- bare bixbyite Y2O3(111), top Y atom (originally bonded to 5 O) carrying 3 tfac (the surface has 3 H on its O atoms; tfac = trifluoroacetylacetonate), 1.94 nm² cell: r2SCAN+rVV10 (remark: a state may be metastable) Bader charge of the Y atom 2.21 e, total Bader charge of the ligands -2.73 e, outward displacement of the Y atom 0.15 Å, length of the Y atom's shortest bond to the surface 2.08 Å, number of the Y atom's remaining bonds to the surface 4